{"compound": "Al4SnAs2Se", "space_group": "I-42m", "method": "PET-MAD-S 1.6 (machine-learned potential)", "polycrystalline shear modulus in the Voigt-Reuss-Hill approximation [GPa]": 33.93, "Young's modulus E in the Hill approximation [GPa]": 85.62, "stiffness matrix element C11 [GPa]": 88.92, "stiffness matrix element C12 [GPa]": 45.74, "stiffness matrix element C13 [GPa]": 44.15, "stiffness matrix element C33 [GPa]": 92.72}
{"compound": "In4AlSb2P3", "space_group": "Cm", "method": "PET-OMAD-S (machine-learned potential)", "polycrystalline shear modulus in the Voigt-Reuss-Hill approximation [GPa]": 25.66, "Young's modulus E in the Hill approximation [GPa]": 66.70, "highest Γ-point phonon frequency of the simulation cell [cm^-1]": 401.2, "mixing enthalpy with respect to Imm2 In4AlSb5 and Imm2 In4AlP5 [meV atom⁻¹]": 28.36, "Voigt-Reuss-Hill Poisson ratio ν_VRH": 0.300, "empirical-model Hv [GPa]": 3.874}
{"compound": "Ti4ZnPd", "space_group": "Cmmm", "method": "HISS", "polycrystalline shear modulus in the Voigt-Reuss-Hill approximation [GPa]": 69.08, "Young's modulus E in the Hill approximation [GPa]": 178.8, "Voigt-Reuss-Hill Poisson ratio ν_VRH": 0.294, "polycrystalline longitudinal sound velocity [km/s]": 6.128, "polycrystalline shear wave velocity [km/s]": 3.311, "θD^el [K]": 437.1}
{"compound": "CsKS", "space_group": "P4/nmm", "method": "PET-OMAD-S (machine-learned potential)", "polycrystalline shear modulus in the Voigt-Reuss-Hill approximation [GPa]": 7.27, "Young's modulus E in the Hill approximation [GPa]": 19.20, "stiffness matrix element C11 [GPa]": 29.49, "stiffness matrix element C12 [GPa]": 6.61, "stiffness matrix element C13 [GPa]": 14.97, "stiffness matrix element C33 [GPa]": 30.48}
{"compound": "In3GaSb4", "space_group": "I-42m", "method": "DFT (PBEsol)", "polycrystalline shear modulus in the Voigt-Reuss-Hill approximation [GPa]": 22.79, "Young's modulus E in the Hill approximation [GPa]": 58.44, "stiffness matrix element C11 [GPa]": 65.35, "stiffness matrix element C12 [GPa]": 34.38, "stiffness matrix element C13 [GPa]": 34.49, "stiffness matrix element C33 [GPa]": 65.10}
{"compound": "Sc3IrGa5", "space_group": "P-62m", "method": "PET-OMat-S (machine-learned potential)", "polycrystalline shear modulus in the Voigt-Reuss-Hill approximation [GPa]": 59.57, "Young's modulus E in the Hill approximation [GPa]": 148.3, "stiffness matrix element C11 [GPa]": 165.3, "stiffness matrix element C12 [GPa]": 50.61, "stiffness matrix element C13 [GPa]": 72.49, "stiffness matrix element C33 [GPa]": 149.4}
{"compound": "Co2AgAl3", "space_group": "P4/mmm", "method": "PET-OMat-S (machine-learned potential)", "polycrystalline shear modulus in the Voigt-Reuss-Hill approximation [GPa]": 64.02, "Young's modulus E in the Hill approximation [GPa]": 164.9, "stiffness matrix element C11 [GPa]": 224.7, "stiffness matrix element C12 [GPa]": 84.52, "stiffness matrix element C13 [GPa]": 102.2, "stiffness matrix element C33 [GPa]": 152.8}
{"compound": "ScZrPd6", "space_group": "P4/mmm", "method": "PET-OMat-S (machine-learned potential)", "polycrystalline shear modulus in the Voigt-Reuss-Hill approximation [GPa]": 71.84, "Young's modulus E in the Hill approximation [GPa]": 186.7, "stiffness matrix element C11 [GPa]": 265.1, "stiffness matrix element C12 [GPa]": 78.09, "stiffness matrix element C13 [GPa]": 122.4, "stiffness matrix element C33 [GPa]": 221.7}
{"compound": "InPbO3", "space_group": "P-31m", "method": "DFT (PBEsol)", "polycrystalline shear modulus in the Voigt-Reuss-Hill approximation [GPa]": 19.30, "Young's modulus E in the Hill approximation [GPa]": 52.37, "stiffness matrix element C11 [GPa]": 126.5, "stiffness matrix element C12 [GPa]": 50.41, "stiffness matrix element C13 [GPa]": 36.19, "stiffness matrix element C33 [GPa]": 74.66}
{"compound": "SrCa2P2", "space_group": "P-3m1", "method": "PET-OMAD-S (machine-learned potential)", "polycrystalline shear modulus in the Voigt-Reuss-Hill approximation [GPa]": 23.07, "Young's modulus E in the Hill approximation [GPa]": 58.32, "stiffness matrix element C11 [GPa]": 79.15, "stiffness matrix element C12 [GPa]": 33.00, "stiffness matrix element C13 [GPa]": 31.02, "stiffness matrix element C33 [GPa]": 42.64}
{"compound": "HfZr2Zn3Al6", "space_group": "C2/m", "method": "PET-MAD-S 1.6 (machine-learned potential)", "polycrystalline shear modulus in the Voigt-Reuss-Hill approximation [GPa]": 71.12, "Young's modulus E in the Hill approximation [GPa]": 172.9, "highest Γ-point phonon frequency of the simulation cell [cm^-1]": 352.9, "mixing enthalpy with respect to P4/mmm HfZnAl2 and P4/mmm ZrZnAl2 [meV atom⁻¹]": -1.668, "Voigt-Reuss-Hill Poisson ratio ν_VRH": 0.215, "polycrystalline longitudinal sound velocity [km/s]": 5.706}
{"compound": "ordered Ba0.5Ca0.5Ge2O5", "space_group": "P1", "method": "SevenNet-l3i5+D3(BJ) (machine-learned potential)", "polycrystalline shear modulus in the Voigt-Reuss-Hill approximation [GPa]": 47.50, "Young's modulus E in the Hill approximation [GPa]": 124.6, "highest Γ-point phonon frequency of the simulation cell [cm^-1]": 794.1, "Voigt-Reuss-Hill Poisson ratio ν_VRH": 0.312, "polycrystalline longitudinal sound velocity [km/s]": 5.724, "polycrystalline shear wave velocity [km/s]": 2.994}